Calculated properties

Formula & Symmetry & System & Method & Result \\
\hline
MoCrC2 & P6_3/mmc, hexagonal & point defect Va_Cr^{0}, cell size N_atoms = 32 & DFT (PBEsol) & mean outward shift of the defect site's first shell of neighbours 0.099 Å; largest shift of a host atom 0.104 Å \\
Cd4S2TeSe & Pm, monoclinic & - & WC & energy of mixing from Cd2SSe and Cd2STe in the Pmn21 structure 3.946 meV/atom \\
YVRu2 (110) surface & P4/mmm, tetragonal & 8.7 Å slab & WC & density of states within about 0.2 eV of the Fermi level 0.918 states/eV per atom \\
Ta2O5 (ditantalum pentoxide) & - & (010) slab, approx. thickness 13 Å, S instead of the outermost O & DFT (PBE) & density of states within about 0.2 eV of the Fermi level 0.276 states/eV per atom \\